Calculated properties

When a (0 1 0)-oriented surface of Br3 Cs1 (space group Pnma, #62) (6.5 Å slab) is calculated with r2SCAN meta-GGA, the calculated direct band gap is 2.607 eV. We ran HSE12s+SOC on a (0 1 0)-oriented surface of Au1 Cl4 K5 (space group C2/m, #12) (8.9 Å slab) and found that its calculated direct band gap is 3.599 eV.